First-principles data

| formula | space group | system | functional | remark | result |
|---|---|---|---|---|---|
| noncentrosymmetric orthorhombic Pca2₁ polymorph of ZrO2 | - | epitaxially strained to the (111) plane of the polar phase at +1% biaxial strain, in its own lowest-energy orientation | r²SCAN+rVV10 | - | average Bader charge per Zr atom 2.69 e; average Bader charge per O atom -1.35 e |
| Ge | - | substitutional N (NGe) | DD-RSH-CAM | - | shortest N–Ge bond length, q = 0 2.10 Å; off-centre displacement of the N atom at charge 0 0.00 Å; shortest N–Ge bond length, q = -1 2.09 Å; off-centre displacement of the N atom at charge -1 0.02 Å |
| adsorbed N2 on tetragonal MoSi2(112) (Si termination, 9.7 N/nm² preadsorbed) | - | in-plane cell area 1.24 nm² | rev-vdW-DF2 | the surface itself rearranges; the layer has a lower arrangement that the search missed; may include a further rebuilding of the surface | Bader net charge Q_ads -0.01 e; adsorption-induced work function shift Δφ 0.01 eV; maximum harmonic vibrational wavenumber of the adsorbate 2350 1/cm |
| N on O's site in amorphous InGaZnO4 of low density (4.75 g/cm³) | - | mean over sites, Fermi level at the conduction band minimum, against ½N2 and ½O2 | HSE06 hybrid DFT | a learned potential made the glass; not checked against measurements, and a related check on crystals missed | defect formation energy E^f[X^q] for q = +1 5.82 eV; defect formation energy E^f[X^q] for q = -1 3.89 eV |
| free pair of neutral beryllium and scandium atoms | - | b = 0 trajectory on the lowest electronic state found, as a function of relative translational energy | scalar-relativistic CCSD(T) | not checked against measurements; less sure, as one determinant describes the pair poorly | r_min at 1 eV 2.009 Å; r_min at 3 eV 1.705 Å; r_min at 10 eV 1.234 Å |
| OH-terminated α-cristobalite SiO2(101) with 4.9 single Si-OH groups per nm² | - | band of the bend of CH bonded to two C and Hf (mixed with the rock of CH3 bonded to N; the 2nd highest in wavenumber of 5 such; 2 modes per cell) at the reacting site before the step O-Hf(C5H5)(NMe2)2* → O-HfH(C5H5)(NMe2)* + MeN=CH2 (earlier: HfCp(NMe2)3 binds at O-H and loses NMe2 as HNMe2), in-plane cell area of 1.6 nm² | r²SCAN+rVV10 | such values missed their lab check in r2SCAN+rVV10 | intensity-weighted mean harmonic frequency 1090 1/cm |
| Si | - | Mn interstitial (Mn(i)), charge +1, spin 2, about C3v symmetry, nucleus: Si with 4 Si at 2.35 to 2.36 Å, 4.53 Å from the atom with the most spin, mean of 6 alike | DD-PBE0 on HSE06 geometries | - | atomic spin population (Voronoi partitioning) 0.004 electrons |
| Co | P6_3/mmc, No. 194 | open ledge with line direction [1-100] on the (0001)-oriented surface, non-reconstructed (1 1 -2 10) vicinal with single-height steps separating terraces of width 6.1 Å, per-step average over the alternating pair | RPBE on rescaled PBEsol geometries | such dipoles came out smaller than the few measured ones | step dipole moment per repeat unit (positive when it reduces the work function) 0.364 D |
| clean Cu(111) | - | C atom (bonded to 3 H and C) of intact adsorbed Si(nPr)(OMe)3, areal coverage of 0.67 per square nanometer | PBEsol ΔSCF on r²SCAN+rVV10 geometries | not checked against measurements; the hole is probably overscreened in this small cell | core-level C 1s binding-energy shift (relative to C bonded to 3 H and C in gaseous Si(nPr)(OMe)3, after adding the adsorbate-free surface's work function) -0.57 eV |
| the reaction Rh(acac)* + O* → Rh(CH3C(O)CHC(CH2)O)* + OH* on Rh(211) | - | acac: acetylacetonate | harmonic transition-state theory on RPBE//rev-vdW-DF2 | - | 200 °C forward rate constant per site at unit coverages, log10(k/s⁻¹) -1.7; 300 °C forward rate constant per site at unit coverages, log10(k/s⁻¹) 0.7; 400 °C forward rate constant per site at unit coverages, log10(k/s⁻¹) 2.4; log₁₀(k_−1/s⁻¹), reverse step, per site with θ = 1 for each reacting adsorbate, T = 300 °C -2.6 |
| YPd2Si2 | I4/mmm, No. 139 | - | r²SCAN + SOC + Boltzmann transport | the same calculation in r2SCAN missed its lab check | ρ_ph along the a axis at 673 K 50.6 μΩ·cm; phonon-limited electrical resistivity along c at 673 K 21.7 μΩ·cm; average electrical resistivity over crystal directions at 673 K, phonon scattering only 35.1 μΩ·cm |
| perovskite SrTiO3 with 1 C for Ti in 8 formula units | - | stress-free, space group P1, pseudocubic axes a ≤ b ≤ c | r²SCAN+rVV10 | not checked against measurements; omits the quantum motion that keeps real SrTiO3 non-polar; includes local shifts around the defects | mean Ti polar displacement along the a axis 0.068 Å; mean polar off-centring of titanium along the b axis 0.065 Å; average Ti polar off-centering along c 0.080 Å |
| freestanding corundum-type Al2O3 (α phase, R-3c) nanosheet with (11-20) faces and a thickness of 6 cation layers | - | indexed with a = 4.8 Å, b = 4.8 Å, c = 13.0 Å, 2 × (O → NH) per 36 Å² on each surface | r²SCAN+rVV10 | the same calculation in HSE06 missed its lab check; sensitive to the arrangement of H; the k-mesh can miss a band edge | E_vac − E_VBM(bulk) averaged over both surfaces 6.64 eV |
| the reaction CH3C(O)NCH* → CH3C(O)N* + CH* on Ni(111) | - | - | harmonic transition-state theory on r²SCAN+rVV10//rev-vdW-DF2 | the same calculation in rev-vdW-DF2 missed its lab check on barriers | decadic logarithm of the forward rate coefficient in s⁻¹ at 200 °C 2.6; decadic logarithm of the forward rate coefficient in s⁻¹ at 300 °C 4.5; decadic logarithm of the forward rate coefficient in s⁻¹ at 400 °C 5.7; log₁₀(k_−1/s⁻¹), reverse step, per site with θ = 1 for each reacting adsorbate, T = 300 °C 0.4 |
| bare TiN(100) | - | HfCl4 adsorbed on a full inhibitor layer of ethanol (bound by EtOH → C2H5O* + ½ H2; 6.7 per nm²), less one molecule per cell,, 1.78 nm² cell | r²SCAN+rVV10 | not checked against measurements; it binds more strongly between the inhibitors | non-dissociative adsorption energy (negative if bound) -0.54 eV |
| zinc-blende SiGe | F-43m | interstitial Si, an ordered alloy, charge +1, spin 1/2, about C1 symmetry, nucleus: Si with 4 Si at 2.34 to 2.41 Å and 1 Ge at 2.74 Å, part of the defect, 2.41 Å from the atom with the most spin | DD-PBE0 on HSE06 geometries | this charge is never the stable one; sensitive to the k-mesh | atomic spin population (Voronoi partitioning) 0.013 electrons |
| the reaction CH3CH2C(O)CHCHCCHCH* → CH3CH2C(O)CCHCCHCH* + H* on Mo(110) | - | - | rev-vdW-DF2 | not checked against measurements | reaction energy with each species adsorbed separately -0.50 eV |
| a-WO3 surface (4.1 OH nm⁻²) representing the native oxide of tungsten | - | reaction Hf(NO3)4 → Hf(NO3)3* + NO3*, A = 1.46 nm², P = 10 Pa | transition-state theory on optB88-vdW//r²SCAN+rVV10 | r2SCAN+rVV10 missed its lab check on sticking probabilities; one patch of a glass that a learned potential made; the saddle covers only part of the step; with estimated vibrations | log10 of the first-order rate constant for reaction of the adsorbed species, in s⁻¹, at 250 °C 7.0 |
| the gas-phase protolysis CuCl + (CH3)2NNH2 → Cu(CH3N(CH3)NH) + HCl | - | - | PW6B95-D3(BJ)//ωB97X-D3(BJ) | the same calculation in ωB97M-V missed its lab check on transition metals' reaction enthalpies | Δ_rH(298 K) 106.6 kJ mol⁻¹ |
| the reaction BHCl2* → BCl2* + H* on Ru(0001) | - | - | r²SCAN+rVV10//rev-vdW-DF2 | the same calculation in rev-vdW-DF2 missed its lab check | reaction barrier measured from the adsorbed reactant 0.16 eV; transition-state energy relative to the gas-phase reactant -2.38 eV |
| free pair of neutral palladium and thallium atoms | - | b = 0 trajectory on the lowest electronic state found, as a function of relative translational energy | scalar-relativistic r²SCAN | not checked against measurements; lacks spin-orbit coupling, which matters here | r_min at 1 eV 1.993 Å; r_min at 3 eV 1.908 Å; r_min at 10 eV 1.741 Å; r_min at 30 eV 1.532 Å; r_min at 100 eV 1.262 Å; r_min at 300 eV 1.006 Å |
| HfO2 | Pca21 | interstitial Cr, in the growth that favours it most, with chemical potentials relative to the elements of 0 eV for Cr | r²SCAN with HSE06 band edges | a lower state may be missing; an unsure finite-size correction; not checked against measurements | defect formation energy of the +5 charge state for E_F at the valence band edge -8.22 eV; defect formation energy of the +4 charge state for E_F at the valence band edge -7.74 eV |
| aqueous [In(SO3)(H2O)5]⁺ | - | pentagonal bipyramidal, singlet, ligand bound by 2 O; ligand, in any protonation state: sulfite | B3LYP-D4/C-PCM with no outer waters | - | highest normal-mode frequency (harmonic) 3813 1/cm |
| polar orthorhombic (Pca21) Hf0.5Zr0.5O2 with In on 12.5% of the cation sites and compensating vacancies on 3.12% of the O sites | - | stress-free, one quasi-random Hf14Zr14In4O62 cell | r²SCAN+rVV10 | not checked against measurements | arithmetic mean of the Voigt and Reuss bulk moduli 205 GPa; Hill-averaged shear modulus 87 GPa |
| Cu-site Ru in amorphous Cu50Ta50 | - | site-averaged | PBEsol on r²SCAN geometries | not checked against measurements; a learned potential made the glass; only 2 sites gave a value | substitutional defect formation energy (bulk Ru and bulk Cu reservoirs) -0.59 eV |
| bare NiSi(010), in the setting Pnma, whose b is the shortest axis | - | surface Ni atom (bonded to 4 Si, and to Se of the adsorbate; 0.2 Å above the adsorbate-free surface's top heavy atom) beside intact adsorbed H2Se, coverage 0.89 per nm² | RPBE ΔSCF on r²SCAN+rVV10 geometries | its lab check passed, but had no case like this; the thin slab distorts; the surface is metastable, as it has a lower form; at best metastable, as a reacted form is lower | Ni 2p3/2 CLS relative to the substrate component -0.67 eV |
| ordered Hf0.5Zr0.5O2 | Pc, No. 7 | vacancy–vacancy defect pair (VHf–VO), polar orthorhombic phase, Hf and Zr in alternate (001) planes, charge -1, spin 1/2, on the O site with 2 Hf and 1 Zr at a mean 2.11 Å, about C1 symmetry, nucleus: O with 2 Zr at 2.04 to 2.15 Å and 1 Hf at 2.07 Å, 2.72 Å from the atom with the most spin | PBEsol on HSE06 geometries | this charge is never the stable one | ¹⁷O isotropic hyperfine coupling constant -3.13 MHz; ¹⁷O dipolar hyperfine coupling T (A∥ = a_iso + 2T) -4.13 MHz; ¹⁷O C_Q 1.75 MHz; atomic spin population (Voronoi partitioning) 0.025 electrons |
| the Si adatom on Si/W-terminated W5Si3-type W5Si3(101) | - | ideal cut | RPBE | the same calculation in r2SCAN missed its lab check on pure metals' adatoms; uses lower magnetic states in which it wasn't relaxed; another, rearranged cut of this plane is lower; this ideal face wouldn't be stable in equilibrium | migration energy along [-1-11] 1.52 eV; E_m⊥, migration barrier perpendicular to the [-1-11] direction 1.73 eV |
| reaction Co(SiH3)(CO)2(g) + e⁻ → Co(CO)2⁺(g) + SiH3(g) + 2e⁻ | - | - | r²SCAN-D4//ωB97X-D3(BJ) | not checked against measurements; a ground state's spin is unsure | thermochemical threshold at 0 K 9.13 eV |
| amorphous-phase Ga2O3 | - | O atom (bonded to 3 Ga; 3.24 Å from the defect) at interstitial H (charge -1; as a hydroxyl; nearest metals Ga at 2.6 Å, Ga at 2.6 Å, Ga at 2.8 Å, Ga at 2.8 Å and Ga at 2.9 Å) | HSE06 on r²SCAN geometries | such values missed their lab check; a learned potential made the glass; metals trap two of the electrons, and in HSE06 such forms are almost never as stable as charge +1 | C_Q (e²qQ/h) of ¹⁷O 5.78 MHz |
| amorphous In-Ga-Zn-O (In:Ga:Zn = 2:1:1) | - | O atom (bonded to 1 In, 1 Ga and 2 Zn; 2.99 Å from the defect) at an O vacancy (charge 0; the missing O was bonded to 3 In and 1 Zn; nearest metals Zn at 1.7 Å, In at 1.8 Å, In at 2.2 Å, In at 2.6 Å and Zn at 3.5 Å) | r2SCAN meta-GGA | such values missed their lab check; a learned potential made the glass; the sign means little, as η is near 1 | C_Q (e²qQ/h) of ¹⁷O 2.61 MHz; asymmetry η_Q of the quadrupole coupling tensor 0.90 |
| LaPd2Ga3 | P6/mmm | r2SCAN structure | LAK + Boltzmann transport with a constant relaxation time | the same calculation in r2SCAN missed its lab check on Hall coefficients for a constant mean free path | normal Hall coefficient at 295 K (low field along a, negative for n-type conduction) 1.20 ×10⁻¹⁰ m³/C; initial slope dρ_H/dB of the ordinary Hall resistivity at 295 K for B ∥ c (negative if electron-like) 1.05 ×10⁻¹⁰ m³/C; direction-averaged initial slope dρ_H/dB of the ordinary Hall resistivity at 295 K (negative if electron-like) 1.15 ×10⁻¹⁰ m³/C |